Crystal & System & Functional & Remark & Result \\
\hline
Si(001)-(2×1) slab with the remaining surface sites passivated by hydrogen & band of the rock of SiH3 bonded to Si (2 modes per cell) at the reacting site after the step Si2H6(g) → SiH3* + SiH3* (at neighbouring atoms of two dimers in one row (bare Si and bare Ge)), 2.4 nm² supercell & PBEsol & not checked against measurements; the product may have lower forms; rough, from few k-points & IR intensity per cell summed over both in-plane directions 2.8 km/mol \\
alpha-cristobalite SiO2 (101) surface carrying 4.9 × 10¹⁴ single silanols/cm² & band of the bend of OH bonded to Si (the highest in wavenumber of 3 such; one mode per cell) at the reacting site after the step O-H* + Si(nPr)(OMe)3 → O-Si(nPr)(OMe)2* + MeOH, 1.6 nm² supercell & PBEsol & not checked against measurements; the product may have lower forms & infrared intensity per cell for polarization perpendicular to the surface 15 km/mol \\